DFT results

With DFT (PBE), we obtain for Ta2ZrMgO8 (Cm) (under biaxial strain of +2% in the (001) plane) a strain-induced change in total energy of 8.948 meV atom⁻¹ and a mean in-plane stress σ_∥ (positive = tensile) of 5.616 GPa.
Calculations on Co6WNb (P-6m2) (under biaxial strain of +2.4% in the (0001) plane) with MACE-MPA-0 (machine-learned potential) yield a strain-induced change in total energy of 19.20 meV atom⁻¹ and a mean in-plane stress σ_∥ (positive = tensile) of 10.27 GPa.
Calculations on 2H-carborundum (P63mc) (-2% [1-100] uniaxial strain) with DFT (LDA) yield a strain-induced change in total energy of 6.385 meV atom⁻¹ and a uniaxial tensile stress (negative in compression) of -9.979 GPa.
Calculations on SnCd2SiN4 (Pc) ([010]–[001] shear strain: +4.5%) with MACE-MPA-0 (machine-learned potential) yield a strain-induced change in total energy of 5.404 meV atom⁻¹ and a shear stress τ of 2.726 GPa.
Calculations on a two-dimensional (2D) nanosheet of ordered TiS1.5Se0.5 (uniaxial Δa/a_0 = +1%, with a the shortest lattice vector) with MACE-MPA-0 (machine-learned potential) yield a strain-induced change in total energy of 0.692 meV atom⁻¹ and a σ_2D (uniaxial, tensile positive) of 0.670 N/m.
With PET-OMat-S (machine-learned potential), we obtain for GaFeO3 (R-3) (-1.5% uniaxial strain along [1-100]) a strain-induced change in total energy of 1.790 meV atom⁻¹ and a uniaxial tensile stress (negative in compression) of -3.683 GPa.
Calculations on GeBi2Te4 (R3m) (-3% biaxial strain in the (0001) plane) with optB88-vdW yield a strain-induced change in total energy of 12.39 meV atom⁻¹ and a mean in-plane stress σ_∥ (positive = tensile) of -1.968 GPa.
Calculations on NiPdGe2 (Pmn21) (under biaxial strain of -2.4% in the (010) plane) with MACE-MPA-0 (machine-learned potential) yield a strain-induced change in total energy of 7.707 meV atom⁻¹ and a mean in-plane stress σ_∥ (positive = tensile) of -3.472 GPa.